Calculated properties

[r2SCAN] oxygen vacancy complexed with NH in the vicinity of the SiO₂/InGaZnO₄ interface (both amorphous, model 2), 0.5 Å deep in a-InGaZnO₄, measured from interface 1 (remark: one site in one model; includes a wider rearrangement of the stack; a lower structure may be missing; not checked against measurements): energy released on binding a free NH radical with the Fermi level at the top of the amorphous InGaZnO₄ valence band = 2.28 eV, NH binding energy E_b (vs. free radical, positive = bound, E_F at a-InGaZnO₄ midgap) = 3.51 eV, NH binding energy referenced to the isolated radical (E_F at the conduction band edge E_C of amorphous InGaZnO₄, positive if favorable) = 5.02 eV
[HISS] an O vacancy with added NH near the interface of amorphous HfO2 on amorphous In2O3, 6.5 Å into the amorphous In2O3 from interface 1 (remark: one site in one model; not checked against measurements): E_bind (>0 = bound) relative to free NH•, charge 0 before and after = 4.98 eV
[HSE06] V_O with NH added, near the amorphous Al₂O₃/amorphous InGaZnO₄ interface, 2.4 Å deep in a-InGaZnO₄, measured from interface 1 (remark: one site in one model; a nearby site is lower; a lower state of another sort isn't counted; a lower structure may be missing; not checked against measurements): E_bind (>0 = bound) relative to free NH•, charge +2 before and after = 1.96 eV, energy released on binding a free NH radical with the Fermi level at the top of the amorphous InGaZnO₄ valence band = 1.96 eV, NH binding energy E_b (vs. free radical, positive = bound, E_F at a-InGaZnO₄ midgap) = 2.32 eV, NH binding energy referenced to the isolated radical (E_F at the conduction band edge E_C of amorphous InGaZnO₄, positive if favorable) = 4.94 eV